First-principles data

1. calcium gold bismuth antimonide (CaAu2BiSb) in P2_1/m: r2SCAN+rVV10 E_f -0.47 eV per atom
2. La-Au-Ga compound LaAuGa5 in P4/mmm: DFT (r2SCAN) E_f -0.37 eV per atom
3. Hf-Cu compound HfCu in P4mm: DFT (r2SCAN) E_f -0.13 eV per atom
4. barium indium phosphide (BaInP) in P3m1: r2SCAN+rVV10 E_f -0.84 eV per atom
5. iron titanium molybdenum oxide (FeTiMoO6) in P4_2nm: r2SCAN+U E_f -2.28 eV per atom
6. Ni6Zn5Ga in P2/m: DFT (r2SCAN) E_f -0.29 eV per atom
7. Ta-Nb-Rh compound Ta2NbRh3 in Pmma: DFT (r2SCAN) E_f -0.48 eV per atom
8. nickel aluminum selenide (NiAl2Se4) in R-3m: r2SCAN+rVV10 E_f -0.81 eV per atom
9. Cr-Pt-In compound CrPt9In2 in P4/mmm: DFT (r2SCAN) E_f -0.40 eV per atom
10. Sc-Pt-Zn compound ScPt2Zn in Pmmn: DFT (r2SCAN) E_f -1.03 eV per atom
11. Sc-Sn-Bi compound Sc5Sn2Bi in I4/mcm: DFT (r2SCAN) E_f -0.66 eV per atom
12. Zr-Pd compound Zr9Pd11 in I4/m: DFT (r2SCAN) E_f -0.66 eV per atom